DFT results

amorphous SiCN:H with a hydrogen content of 39 at.% (simulation cell Si36N22C28H54), reaction Si-C + HF → Si-F + H-C of one molecule with one Si-C bond, at one 1.91 Å bond picked as typical, with the attacked Si bonded to 1 N and 3 C, and the leaving C to 4 Si at angles of 99°, 102° and 108° to the bond; r²SCAN+rVV10 (remark: the glass is a bond-switching model); zero-point correction ΔE_ZPE for the intact molecule adjacent to the bond before reaction (vs. isolated molecule and pristine glass): 0.06 eV; ZPE of the transition state minus that of the free gas and the empty glass: -0.05 eV; ZPE(products) − ZPE(free reactant molecule) − ZPE(empty glass): 0.11 eV